Computed values

crystal, symmetry, case, functional, remark, result
beta-yttrium disilicate, C2/m, "palladium replacing yttrium, 1 out of 6", r2SCAN+D3(BJ), -, total spin magnetic moment of the cell 1 μB; max. atomic spin moment ms 0.646 μB
TiSn2Pt2Se10, P3m1, "Sb substituting for Pt (site 1 of 2), 1 in 6", HSE06 hybrid DFT, doubtful, total spin magnetic moment of the cell 0.500 μB; max. atomic spin moment ms 0.082 μB
rhombohedral F6GaRu, R-3, "neutral copper interstitial defect, 32-atom simulation cell", LDA+U, -, total spin magnetic moment of the cell 3 μB; max. atomic spin moment ms 0.625 μB
rhombohedral IGZO (InGaZnO4), R3m, "tungsten replacing indium, 1 out of 4", r2SCAN meta-GGA, -, total spin magnetic moment of the cell 2.906 μB; max. atomic spin moment ms 1.650 μB
alpha-quartz GeO2, P3121, "Ni substituting for Ge, 1 in 9", GGA-PBEsol, -, total spin magnetic moment of the cell 4 μB; max. atomic spin moment ms 1.971 μB
hexagonal BaBiLi, P63/mmc, "neutral missing lithium atom, 24-atom simulation cell", HSE06 hybrid DFT, doubtful, total spin magnetic moment of the cell 0.250 μB; max. atomic spin moment ms 0.033 μB
monoclinic O5VY2, C2/c, "calcium replacing vanadium, 1 out of 4", r2SCAN meta-GGA, -, total spin magnetic moment of the cell 1 μB; max. atomic spin moment ms 0.756 μB
trigonal Al6N5P, P31m, "germanium replacing phosphorus, 1 out of 6", r2SCAN meta-GGA, -, total spin magnetic moment of the cell 1 μB; max. atomic spin moment ms 0.265 μB
Cu3Au-type Pt3V, -, "niobium replacing platinum, 1 out of 24", r2SCAN meta-GGA, doubtful, total spin magnetic moment of the cell 12.43 μB
tetragonal AtNTh, P4/nmm, "germanium replacing nitrogen, 1 out of 8", v2-sregTM, -, total spin magnetic moment of the cell 1.007 μB; max. atomic spin moment ms 0.261 μB
BaSiF6, Fm-3m, "neutral F vacancy, 32-atom cell", r2SCAN+D3(BJ), -, total spin magnetic moment of the cell 1 μB; max. atomic spin moment ms 0.115 μB
cubic FeGa12Y4, Im-3m, "neutral native yttrium interstitial, 34-atom simulation cell", r2SCAN+rVV10, doubtful, total spin magnetic moment of the cell 3.277 μB
monoclinic CrFe2O5, C2/c, "neutral missing iron atom, 48-atom simulation cell", HSE06 hybrid DFT, "doubtful: the cells may be in different spin or electronic states, so their differences needn't come from the stated change", total spin magnetic moment of the cell 2 μB; max. atomic spin moment ms 2.578 μB
monoclinic Bi2O10Se3, C2/c, "phosphorus replacing selenium (3-fold site), 1 out of 6", TASK, -, total spin magnetic moment of the cell 0.999 μB; max. atomic spin moment ms 0.425 μB
SiS2-type beryllium bromide, -, "selenium replacing bromine, 25% Se substitution", rev-vdW-DF2, -, total spin magnetic moment of the cell 1 μB; max. atomic spin moment ms 0.453 μB
monoclinic AgCNO, P21/m, "rhenium replacing silver, 1 out of 8", GGA-PBEsol, -, total spin magnetic moment of the cell 4 μB; max. atomic spin moment ms 3.461 μB
tetragonal magnesium boron nitride (Mg3BN3), P4/mmm, "silver replacing magnesium (4-fold site), 1 out of 24", TASK, -, total spin magnetic moment of the cell 1 μB; max. atomic spin moment ms 0.269 μB
alpha-gallium oxide, -, "hafnium replacing gallium, 25% Hf substitution", N12, doubtful, total spin magnetic moment of the cell 0.138 μB; max. atomic spin moment ms 0.049 μB
trigonal Al4AsPSb2, P3m1, "neutral missing antimony atom (site 2 of 2), 32-atom simulation cell", r2SCAN meta-GGA, doubtful, total spin magnetic moment of the cell 0.998 μB; max. atomic spin moment ms 0.134 μB
stannite copper cadmium tin sulfide, I-42m, "gadolinium replacing cadmium, 1 out of 4", HISS, doubtful, total spin magnetic moment of the cell 7.5 μB; max. atomic spin moment ms 7.063 μB
BaSrSi, F-43m, "neutral Sr vacancy, 24-atom cell", r2SCAN+D4, -, total spin magnetic moment of the cell 2 μB; max. atomic spin moment ms 0.275 μB
monoclinic At2Mn, C2/m, "neutral copper interstitial defect, 36-atom simulation cell", r2SCAN+rVV10, doubtful, total spin magnetic moment of the cell 0.000 μB; max. atomic spin moment ms 4.623 μB
minium (red lead), -, "silver replacing lead (3-fold site), 1 out of 12", r2SCAN meta-GGA, -, total spin magnetic moment of the cell 1 μB; max. atomic spin moment ms 0.415 μB
Mn4N3, I4/mmm, "Cr substituting for Mn (5-fold site), 1 in 20", HISS, -, total spin magnetic moment of the cell 1.665 μB; max. atomic spin moment ms 3.887 μB
orthorhombic NiRb2S2, Immm, "arsenic replacing sulfur, 25% As substitution", GGA-PBEsol, -, total spin magnetic moment of the cell 1 μB; max. atomic spin moment ms 0.279 μB
perovskite yttrium scandate, -, "niobium replacing yttrium, 25% Nb substitution", r2SCAN meta-GGA, -, total spin magnetic moment of the cell 2 μB
triclinic Br2CuFeI2, P1, "sulfur replacing iodine (site 1 of 2), 1 out of 8", r2SCAN meta-GGA, -, total spin magnetic moment of the cell 1 μB; max. atomic spin moment ms 3.732 μB
tetragonal CrMo2N2Ta, P4mm, "sulfur replacing nitrogen (next to 4 Cr, 1 Mo and 1 Ta), 1 out of 8", HSE06 hybrid DFT, doubtful, total spin magnetic moment of the cell 9.831 μB; max. atomic spin moment ms 2.991 μB
orthorhombic silicon disulfide, -, "bismuth replacing sulfur, 1 out of 32", DFT-LDA, doubtful: it relaxed to a cell whose proportions differ from the given one's by over 8%, total spin magnetic moment of the cell 1 μB; max. atomic spin moment ms 0.757 μB
orthorhombic AlNaP2S6, Fdd2, "neutral native sodium interstitial, 40-atom simulation cell", GGA-PBEsol, doubtful, total spin magnetic moment of the cell 0.473 μB; max. atomic spin moment ms 0.027 μB
rhombohedral AlBiO3, -, "vanadium replacing aluminum, 12.5% V substitution", GGA-PBEsol, -, total spin magnetic moment of the cell 2 μB; max. atomic spin moment ms 1.495 μB
wakefieldite (yttrium orthovanadate), -, "aluminum replacing vanadium, 1 out of 6", GGA-PBEsol, -, total spin magnetic moment of the cell 2 μB; max. atomic spin moment ms 0.336 μB